With DFT-HSE06, we obtain for Ag3PSe4 (Pmn21, #31) a hole Fermi surface complexity factor (HSE06) of 3.2, a smallest eigenvalue of the HSE06 hole effective mass tensor of 0.61 m_e, a mh* in the heaviest direction (HSE06) of 5.26 m_e, a minimum same-k energy spacing between the topmost valence band and the next near the valence band maximum in HSE06 of 0.00 eV, an assured valence-band Fermi surface complexity factor Nv*K* from HSE06 of 3.2 and an assured HSE06 hole DOS effective mass of 2.53 m_e. With DFT-HSE06, we obtain for HgCdSeS (R3m, #160) a hole Fermi surface complexity factor (HSE06) of 1.3, a smallest eigenvalue of the HSE06 hole effective mass tensor of 0.29 m_e, a mh* in the heaviest direction (HSE06) of 2.74 m_e, a minimum same-k energy spacing between the topmost valence band and the next near the valence band maximum in HSE06 of 0.16 eV, an assured valence-band Fermi surface complexity factor Nv*K* from HSE06 of 1.3 and an assured HSE06 hole DOS effective mass of 0.49 m_e. With DFT-HSE06, we obtain for AgIn3As2Se2 (P-4m2, #115) a hole Fermi surface complexity factor (HSE06) of 0.6, a smallest eigenvalue of the HSE06 hole effective mass tensor of 0.53 m_e, a mh* in the heaviest direction (HSE06) of 0.87 m_e, a minimum same-k energy spacing between the topmost valence band and the next near the valence band maximum in HSE06 of 0.08 eV, an assured valence-band Fermi surface complexity factor Nv*K* from HSE06 of 0.6 and an assured HSE06 hole DOS effective mass of 0.45 m_e. With DFT-HSE06, we obtain for CuZn2GaS4 (I-42m, #121) a hole Fermi surface complexity factor (HSE06) of 1.2, a smallest eigenvalue of the HSE06 hole effective mass tensor of 0.85 m_e, a mh* in the heaviest direction (HSE06) of 0.99 m_e, a minimum same-k energy spacing between the topmost valence band and the next near the valence band maximum in HSE06 of 0.04 eV, an assured valence-band Fermi surface complexity factor Nv*K* from HSE06 of 1.2 and an assured HSE06 hole DOS effective mass of 1.08 m_e.